{"compound": "BiIn₂NiPd", "space_group": "P3m1", "system": "(112̄0) facet, 4.5 Å thin film", "method": "DFT (PBEsol)", "surface energy [J/m2]": 0.7}
{"compound": "In₆N₅As", "space_group": "Cm", "system": "neutral arsenic-on-nitrogen antisite defect (site 2 of 3), calculated in a cell of 36 atoms", "method": "r2SCAN meta-GGA", "theoretical gap between filled and empty levels [eV]": 0.000}